Calculated properties

protolytic elimination of C2H6 from Al(C2H5)Cl2 + HCl to form AlCl3 in the gas phase by ωB97X-D3(BJ) → r(Al–Cl) for the bond formed in the first product 2.07 Å, Mayer bond order of the new Al-Cl bond in the first product 1.27, first product's Hirshfeld charge on aluminum 0.54 e, distance between the newly bonded H and C atoms in the second product 1.10 Å, MBO of the newly formed H–C bond in product 2 0.98
the gas-phase protolysis AlH2Cl + H2 → AlH3 + HCl by ωB97X-D3(BJ) → reacting Al-Cl bond length in reactant 1 2.10 Å, Mayer bond order in reactant 1 of the Al–Cl bond involved in the reaction 1.18, Hirshfeld charge of Al in the first reactant 0.52 e, H-H bond length (reacting bond, second reactant) 0.76 Å, Mayer bond order of the reacting H–H bond in the second reactant 1.00
intermediate in the gas-phase ligand-exchange reaction Sc(CH3)2Cl + Al(CH3)3 → Sc(CH3)3 + Al(CH3)2Cl, singlet state, old and new bonds both present by ωB97X-D3(BJ) → separation of the aluminum and chlorine atoms between which the reaction forms a bond 2.34 Å, Mayer bond order of the new Al–Cl bond made by the reaction 0.51